Calculated properties

Q: What does CCSD(T)//ωB97X-D3(BJ) give for the gas-phase dissociation SbCl2(OMe) → SbCl(OMe) + Cl (remark: not checked against measurements)?
A: The ΔE_diss(0 K) is 3.57 eV.

Q: What does ωB97M-V//ωB97X-D3(BJ) give for O atom loss from gaseous RhOI to form RhI (remark: not checked against measurements; unsure, as CCSD(T) disagrees)?
A: The ΔE_diss(0 K) is 3.42 eV.

Task: estimate the PBE0-D3(BJ)//ωB97X-D3(BJ) result for the gas-phase dissociation phenol → Ph + OH (remark: not checked against measurements).
Answer: ΔE_diss(0 K) 4.68 eV

Task: estimate the B2GP-PLYP-D3(BJ)//ωB97X-D3(BJ) result for the gas-phase dissociation ZrCl3(NMe2) → ZrCl3 + NMe2 (remark: not checked against measurements).
Answer: ΔE_diss(0 K) 4.00 eV

Task: estimate the PBE0-D3(BJ)//ωB97X-D3(BJ) result for the dissociation of gaseous GeH2(OH)2 into GeH2(OH) and OH (remark: not checked against measurements).
Answer: ΔE_diss(0 K) 4.29 eV

Q: What does ωB97M-V//ωB97X-D3(BJ) give for the gas-phase dissociation TiCl4(OMe2) → TiCl4 + Me2O (remark: not checked against measurements)?
A: The ΔE_diss(0 K) is 0.41 eV.

Q: What does B2GP-PLYP-D3(BJ)//ωB97X-D3(BJ) give for the scission of a free C4H2 molecule yielding two separate C2H fragments (parent molecule: butadiyne) (remark: not checked against measurements)?
A: The ΔE_diss(0 K) is 7.25 eV.

Q: What does PBE0-D3(BJ)//ωB97X-D3(BJ) give for S atom loss from gaseous WS3 to form WS2 (remark: not checked against measurements; a ground state's spin is unsure)?
A: The ΔE_diss(0 K) is 4.73 eV.

Q: What does ωB97M-V//ωB97X-D3(BJ) give for the gas-phase dissociation ZrCl3(NEt2) → ZrCl2(NEt2) + Cl (remark: not checked against measurements)?
A: The ΔE_diss(0 K) is 5.03 eV.

Task: estimate the PBE0-D3(BJ)//ωB97X-D3(BJ) result for the gas-phase dissociation GaMeBr2 → GaMeBr + Br (remark: not checked against measurements).
Answer: ΔE_diss(0 K) 3.75 eV

Q: What does PBE0-D3(BJ)//ωB97X-D3(BJ) give for O atom loss from gaseous SbO2Br to form SbOBr (remark: not checked against measurements)?
A: The ΔE_diss(0 K) is 2.14 eV.

Task: estimate the CCSD(T)//ωB97X-D3(BJ) result for H atom loss from gaseous MoH(CO)3 to form Mo(CO)3 (remark: not checked against measurements).
Answer: ΔE_diss(0 K) 1.66 eV

Task: estimate the ωB97M-V//ωB97X-D3(BJ) result for the gas-phase dissociation BH3(thf) → BH3 + THF (thf: tetrahydrofuran) (remark: not checked against measurements).
Answer: ΔE_diss(0 K) 0.86 eV

Task: estimate the r2SCAN-D4//ωB97X-D3(BJ) result for the gas-phase dissociation GeMe2(tBu) → GeMe2 + tBu (remark: not checked against measurements; a structure keeps a stray imaginary mode).
Answer: ΔE_diss(0 K) 1.63 eV

Task: estimate the CCSD(T)//ωB97X-D3(BJ) result for F atom loss from gaseous SiF(OH)2 to form Si(OH)2 (remark: not checked against measurements).
Answer: ΔE_diss(0 K) 4.54 eV

Task: estimate the r2SCAN-D4//ωB97X-D3(BJ) result for the dissociation of gaseous AuCl(NH3) into AuCl and NH3 (remark: not checked against measurements).
Answer: ΔE_diss(0 K) 2.09 eV